First-principles data

Re3Co5 (Pmm2, orthorhombic), (010) in-plane biaxial strain of -2.4%
functional: PBEsol
magnetization M: 0.58 μB per atom

WS2 (P63/mmc, hexagonal), uniaxial strain ε = -1.2% along [11-20]
functional: GFN1-xTB (tight binding)
remark: doubtful
conduction-band effective mass: 0.84 m_0

TiReS2Se2, freestanding sheet
functional: PBE
near-Fermi-level density of states (DOS, window half-width ≈ 0.2 eV): 0.319 states/eV per atom

HgPbSe2 (P3m1, trigonal)
functional: WC
conduction-band effective mass: 0.12 m_0

FeSi-type RuSi (P213, cubic), (001) in-plane biaxial strain of +3%
functional: AM05
strain-induced change in total energy: 23.15 meV atom⁻¹
average in-plane stress (σxx + σyy)/2 (tensile > 0): 9.247 GPa

W3MoS5Se3 (Pm), at 4 GPa
functional: rev-vdW-DF2
directionally averaged hole effective mass (harmonic mean): 0.691 m_0

RuIr2Si6 (P-3m1)
functional: MACE-MPA-0 (machine-learned potential)
stiffness matrix element C44: 8.70 GPa
Poisson's ratio νH in the Hill approximation: 0.463
polycrystalline P-wave velocity: 5.062 km/s
S-wave velocity of the polycrystalline material: 1.322 km/s
elastic Debye temperature θD: 179.9 K

Ga6AlP2As5 (R3m, rhombohedral), +2% [0001] uniaxial strain, lateral dimensions fixed
functional: r2SCAN
average nearest-neighbor distance: 2.429 Å
minimum distance from As to its nearest neighbors: 2.447 Å
d_max from As to its first coordination shell: 2.488 Å